| compound | space group | system | theory | remark | result |
|---|---|---|---|---|---|
| HCOO adsorbed on Ru(0001) precovered with 1.3 (EtCp) per nm² | - | 1.59 nm² cell | optB88-vdW//rev-vdW-DF2 | the same calculation in rev-vdW-DF2 missed its lab check on clean surfaces; the clean surface's cell may differ in width | E_ads − E_ads(clean surface), positive if weaker -0.10 eV |
| InGaZnO4 | P2/m | Hf on In's site next to a vacancy of Ga, Ga and Zn ordered in rows, charge -1, spin 1/2, on the In site with 6 O at a mean 2.19 Å, about C1 symmetry, nucleus: In with 6 O at 2.13 to 2.22 Å, 4.87 Å from the atom with the most spin | HSE06 | the isotropic part lacks core polarization | ¹¹⁵In HFC tensor principal value closest to zero -3.71 MHz; A(¹¹⁵In) principal value (second largest in magnitude) -4.49 MHz; A(¹¹⁵In) principal value (largest in magnitude) -4.54 MHz |
| gaseous SiMe2I2 | - | name: diiododimethylsilane | ωB97X-D3(BJ) | - | centre-to-ligand Si–C distance 1.856 Å; centre-to-ligand Si–I distance 2.425 Å; ∠C–Si–C 114 °; smallest ∠(C–Si–I) 108 °; largest ∠C–Si–I 109 °; ∠I–Si–I 109 ° |
| CH3N(C)CH3(ads) on Rh(111) | - | - | r2SCAN+rVV10//rev-vdW-DF2 | the same calculation in rev-vdW-DF2 missed its lab check; the slab's lower magnetic state isn't used | E_f [CH4(g)/NH3(g)/H2(g) reference] 2.20 eV |
| polar orthorhombic (Pca21) ZrO2 with S on 3.12% of the anion sites | - | Zr32O62S2 cell at its equilibrium lattice parameters | r2SCAN+rVV10 | - | cell volume normalised by the number of cation sites 34.42 Å³; mean anion polar displacement (fluorite reference) 0.331 Å |
| gas-phase dissociation SiCl(NMe2)3 → SiCl(NMe2)2 + NMe2 | - | - | r2SCAN-D4//ωB97X-D3(BJ) | not checked against measurements | bond dissociation energy at 0 K 3.80 eV |
| gas-phase dissociative ionization e⁻ + ZnEt2(NH3) → ZnEt(NH3)⁺ + C2H5 + 2 e⁻ | - | - | B2GP-PLYP-D3(BJ)//ωB97X-D3(BJ) | not checked against measurements | thermochemical threshold E_th(0 K) 7.70 eV |
| transition state (TS) of WF6(g) + Si(OSiH3)3(g) → WF5(g) + SiF(OSiH3)3(g) | - | doublet path; second reactant: a molecular model of an E′ centre, which is a threefold Si with an unpaired electron; surface modeled: silica | ωB97X-D3(BJ) | - | modulus of the imaginary frequency ω‡ 570 cm-1; bond length d_W–Si of the additional bond between the two reacting species 3.91 Å; W-Si Mayer bond order (extra bond between the reactants) 0.21; Hirshfeld charge of the first reactant fragment -0.09 e; α minus β electron population on the first reactant's atoms 0.29 |